DFT results

At the r²SCAN + transition-state theory with r²SCAN vibrations level, the silicon vacancy on the silicon-terminated (001) face of RhSi in the MnP structure (without reconstruction, thermodynamically most stable termination) (remark: this method missed its lab check on pure metals' adatoms; this ideal face wouldn't be stable in equilibrium) shows a decimal logarithm of the defect diffusivity in cm²/s for surface migration along [010] at 300 °C of -10.8.
At the RPBE//r²SCAN+rVV10 level, the reaction NH3(g) → NH2* + H* (dissociative adsorption) at two neighbouring top atoms (bare Si and bare Si) on otherwise H-passivated 4H-SiC(0001) (A = 0.98 nm² per surface cell) (remark: not checked against measurements; its electronic state is in doubt) shows a binding energy before reaction (negative if bound) of -1.21 eV and an energy change on going from the separated reactants to the product of -2.98 eV.
At the rev-vdW-DF2 level, the reaction CNH2* → NH2* + C* on Si-terminated HfSi(210) (axes b < c < a) (remark: this method missed its lab check) shows an activation energy (Ea) relative to the adsorbed reactant state of 1.52 eV.
According to DLPNO-CCSD(T)/CBS//B3LYP-D4 plus ωB97M-V/SMD solvation, the aqueous cleavage of the Si-H bond of Si(OSiH3)(SiH3)(OH)-H (a cluster model of silicon with oxygen) by F⁻ (3 additional explicit water molecules, 1 M etchant, associative mechanism) (remark: this method missed its lab check) has a Gibbs free energy of the reactant complex relative to the separated reactants at 25 °C of 28.7 kJ/mol, a Gibbs free energy of the first transition state (Si-F bond formation) relative to the separated reactants at 25 °C of 43.1 kJ/mol, a Gibbs free energy of the intermediate (adduct) relative to the separated reactants at 25 °C of 26.5 kJ/mol, a relative Gibbs free energy of transition state 2 at 25 °C (Si–H bond cleavage plus 2 H transfers, separated reactants = 0) of 77.5 kJ/mol and a ΔG of the product complex vs. separated reactants (25 °C) of -73.3 kJ/mol.
At the DFT-HSE06 level, Ga_Zr in triclinic HfZrO4 (P-1, no. 2) (alloy with ordered site occupancies) (remark: a charge may not be stable; the carriers may be the host's own; the host's gap may be too narrow; not checked against measurements) shows a transition level (-3/-1) above Ev of 5.41 eV and a transition level (-3/-1) below Ec of 0.04 eV.
According to ωB97X-D3(BJ), the transition state of the gas-phase reaction HfCpCl3 + SiF(OH)(OSiH3)2 → Hf(OSiF(OSiH3)2)CpCl2 + HCl (singlet path; second reactant: a molecular model of a silanol beside a fluoride; surface modeled: silica) has a distance between the H and Cl atoms of the bond being made of 1.40 Å and a Mayer bond order of the forming H-Cl bond of 0.71.
At the DFT-r2SCAN level, a Ga atom (bonded to 5 O; 3.17 Å from the defect) at interstitial H (charge -1; as a hydroxyl; nearest metals Ga at 2.3 Å, Zn at 2.8 Å, Ga at 3.0 Å, Ga at 3.1 Å and Ga at 3.1 Å) in amorphous Ga-Zn oxide (Ga:Zn = 5:1) (remark: such values missed their lab check; a learned potential made the glass; metals trap two of the electrons, and in HSE06 such forms are almost never as stable as charge +1) shows a ⁷¹Ga quadrupole coupling constant (C_Q) of 19.9 MHz and a quadrupolar asymmetry of 0.10.
According to DFT-r2SCAN, As_i in ceria (CeO2) has a Q_Bader(As), q = +5 of 2.69 e and a Q_Bader(As), q = +3 of 1.66 e.
According to DD-r²SCAN, Mn on Ga's site in β-Ga2O3 (C2/m) (on the Ga site with 6 O neighbours at a mean 2.00 Å, net spin 3 μB at charge +1 and 4 μB at charge 0) (remark: such values missed their lab check) has a photoluminescence linewidth at 0 K for recombination of a conduction-band electron with the defect in charge state +1 of 0.65 eV.
According to HSE06-D3(BJ)//r²SCAN+rVV10, the reaction HfI* + F* + HI(g) → HfI2* + HF(g) at a top Hf atom (originally bonded to 5 F and 1 O) on amorphous HfO2 with 6.7 F per nm² (1.19 nm² cell) (remark: not checked against measurements; a state may be metastable; one patch of a glass that a learned potential made; the surface is metastable, as it has a lower form) has an energy change on ligand uptake of 0.22 eV.
According to harmonic transition-state theory on rev-vdW-DF2, the reaction TaH(Cp)* → TaH* + (Cp)* on Si-terminated TaSi2(10-12) (remark: this method missed its lab check on barriers; the surface itself rearranges) has a lg(k_rev/s⁻¹) at 300 °C, site-normalised, unit coverages of 8.3.
According to RPBE, an ordered alloy with Al on 1 of 16 Si sites in Si (Fd-3m) (neutral Si15Al cell of symmetry F-43m, in tension along [111], other stresses relaxed) has a σ_true (tension, ε = 15%) of 16.6 GPa, a σ_true (tension, ε = 17.5%) of 17.4 GPa, a σ_true (tension, ε = 18.6%) of 17.5 GPa, a σ_true (tension, ε = 20%) of 17.4 GPa and a σ_true (tension, ε = 22.5%) of 16.2 GPa.
At the rev-vdW-DF2 level, an ordered monolayer of the thiol C6H6S (R-SH → RS* + ½ H2, R = phenyl) on clean ruthenium (0001) surface (remark: not checked against measurements; a small difference, which magnifies errors) shows a differential reaction energy per molecule from 3.17 to 3.97 molecules/nm² (negative = favorable) of -1.2 eV and a differential reaction energy per molecule from 3.97 to 4.54 molecules/nm² (negative = favorable) of -2.3 eV.
At the HSE06 on r²SCAN geometries level, interstitial Al in amorphous Al2SiO5 (q = 0, mean over supercells) (remark: not checked against measurements; a learned potential made the glass; a lower path may be missing) shows an overall barrier to travel 10 Å from the most stable position of 2.95 eV.
At the HISS level, a-InGaZnO (In:Ga:Zn = 2:3:1) with one O atom replaced by Cl (O site, pre-defect bonds 1.94/2.06 Å to Ga and 2.23/2.37 Å to In, EF = EC, vs. ½Cl2 and ½O2) (remark: a learned potential made the glass; not checked against measurements; one site in one model) shows an E_form, charge state +1 of 2.68 eV.
According to rev-vdW-DF2, a single B_Si defect in the first atomic layer of TiSi(210) (Si/Ti termination) (axes b < c < a) (remark: this method missed its lab check on pure metals) has a substitution energy of B for Si (B referenced to gas-phase BH3 minus 3/2 H2, Si to solid Si) of 0.13 eV and a solute segregation energy (zero at the corresponding site 5.0 Å deep, negative where this site is more stable) of 0.70 eV.
At the HSE06 on r²SCAN geometries level, an In atom (neighbours O at 2.05, 2.09 and 2.22 Å; nearest metal Zn at 3.09 Å; 2.04 Å from the defect) with the most spin in its sphere at an O vacancy (charge +1; the missing O was bonded to 1 In and 3 Zn; nearest metals In at 2.0 Å, Zn at 2.4 Å, Zn at 2.5 Å, Zn at 2.7 Å and Zn at 3.7 Å) in amorphous indium gallium zinc oxide with an atomic ratio of In:Ga:Zn = 5:1:6 (remark: not checked against measurements; a learned potential made the glass; this method's Ga and In couplings were 30 to 70% too small in two measured radicals; the isotropic part lacks core polarization; this form is never the stable one in HSE06) shows a ¹¹⁵In isotropic hyperfine coupling constant of 4762 MHz, a ¹¹⁵In hyperfine coupling tensor principal component (smallest in magnitude) of 4649 MHz, a principal value of A(¹¹⁵In) with the second-largest magnitude of 4651 MHz and a ¹¹⁵In hyperfine coupling tensor principal component (largest in magnitude) of 4987 MHz.
At the DFT-r2SCAN level, orthorhombic TiSi2 (Fddd, no. 70) (C54 structure, axes b < a < c, in compression along [001], other stresses relaxed) (remark: not checked against measurements; approximate; only a few wavevectors were tested) shows an elastic-instability-limited theoretical strength (true stress) of 79.4 GPa and a compressive ε_eng at instability onset of 14.5 %.
According to HSE06+D3(BJ), a three-Hf-backed O dangling-bond trap near the amorphous HfO2/single-layer WS2 interface (1.5 Å into the amorphous HfO2 from interface 2, Fermi level at the VBM of monolayer WS2, against H2 molecules) (remark: one site in one model; the defect moves or rebonds away from this site; not checked against measurements) has a defect formation energy from the H-passivated site, charge state +1 of 2.36 eV.
At the DFT-r2SCAN level, a regular As-As bond near the interface of Al2O3 on As-terminated In0.5Ga0.5As(001) (1.2 Å into the In0.5Ga0.5As from interface 2, the lower As-terminated (001) face of In0.5Ga0.5As against Al2O3, total charge 0, reaction: As-As + H2O → As-OH + H-As) (remark: one path at one site in one model; an end point may not be fully relaxed; a doubtful saddle; no saddle lies above both ends; more than one step, with one saddle converged; the path dips below its start; only H's modes are counted; not checked against measurements) shows a ZPE correction to Ea,fwd with ordinary hydrogen (protium) of -0.090 eV, a zero-point energy of the transition state minus that of the reactant state, with deuterium of -0.064 eV, a ZPE correction to the reverse activation energy (H) of 0.000 eV, a ΔZPE of the reverse barrier with deuterium of 0.000 eV, a ZPE correction to the reaction energy (H) of -0.090 eV and a reaction-energy shift from zero-point motion for ²H of -0.064 eV.
At the DFT-HSE06 level, a vacancy of Ge in rutile GeO2 (P42/mnm) (charge -1, spin 1/2, about Cs symmetry, nucleus: Ge with 6 O at 1.77 to 1.96 Å, 3.48 Å from the atom with the most spin, mean of 2 alike) (remark: the state is in doubt; the isotropic part lacks core polarization) shows an isotropic hyperfine coupling A_iso of the ⁷³Ge nucleus of -0.58 MHz and a ⁷³Ge dipolar hyperfine constant T (A∥ = a_iso + 2T) of -0.11 MHz.
At the optB88-vdW//rev-vdW-DF2 level, the elementary step cyclo[CCH2CH2CHCCH2CH2CH]* → cyclo[CCH2CH2CHCCHCH2CH]* + H* on the Ir(111) surface (remark: not checked against measurements) shows a reaction energy with each species adsorbed separately of -0.33 eV.
According to DLPNO-CCSD(T)/CBS//B3LYP-D4 plus ωB97M-V/SMD solvation, OH⁻-mediated Si–O bond scission in the SiO2 model cluster Si(OH)3-OSiH3 in water (no further explicit waters, etchant at 1 mol/L, associative path) (remark: this method missed its lab check; with so few waters the separated reactants lie too high, so the etchant seems too reactive) has a Gibbs free energy of the reactant complex relative to the separated reactants at 25 °C of -52.7 kJ/mol, a Gibbs free energy of the first transition state (Si-O bond formation) relative to the separated reactants at 25 °C of 4.1 kJ/mol, a Gibbs free energy of the intermediate (adduct) relative to the separated reactants at 25 °C of -44.5 kJ/mol, a relative free energy of TS2 at 25 °C (Si-O cleavage, separated reactants taken as zero) of -20.2 kJ/mol and a ΔG of the product complex vs. separated reactants (25 °C) of -46.8 kJ/mol.
According to r²SCAN ΔSCF, Ir_Si in alpha-quartz SiO2 (charge +1, atom: O with 1 Si at 1.69 Å and 1 Ir at 1.81 Å, 1.8 Å from the defect) (remark: such values missed their lab check) has an O 1s BE shift vs. pristine crystal of 1.41 eV, an initial-state contribution to the O 1s core-level shift relative to the perfect crystal of 3.16 eV and a final-state relaxation contribution to the O 1s BE shift from the perfect-lattice value of -1.75 eV.